DFT results

CsNbMoO6 (Ima2) by r2SCAN -> electronic permittivity by r2SCAN 4.98
LuBa2CsS4 (Cmmm) by r2SCAN -> electronic permittivity by r2SCAN 4.61
silver tetrafluoroaurate (AgAuF4) (I4/mcm) by r2SCAN -> electronic permittivity by r2SCAN 4.07
TlCsSeS2 (Cc) by r2SCAN -> electronic permittivity by r2SCAN 5.86
ordered TlI0.5Br0.5 (R-3m) by r2SCAN -> electronic permittivity by r2SCAN 5.20
CaCs2H4 (I4/mmm) by r2SCAN -> electronic permittivity by r2SCAN 3.07
lead bromide (PbBr2) (Fm-3m) by r2SCAN -> electronic permittivity by r2SCAN 5.13
lead hafnate (PbHfO3) (Ima2) by r2SCAN -> electronic permittivity by r2SCAN 5.48
Ge2P2S6 (Pc) by r2SCAN -> electronic permittivity by r2SCAN 6.34
Sb2OSeS (C2/m) by r2SCAN -> electronic permittivity by r2SCAN 9.08
CdZnAs4 (F222) by r2SCAN -> electronic permittivity by r2SCAN 13.40
Ta2AgLaO7 (I-4m2) by r2SCAN -> electronic permittivity by r2SCAN 4.35